- orthorhombic TiZr2GeO8 in C222, niobium substitutional on titanium (Nb_Ti), 1 in 4: DD-r²SCANH net spin moment of the cell 1 μB, largest spin moment on one atom 0.735 μB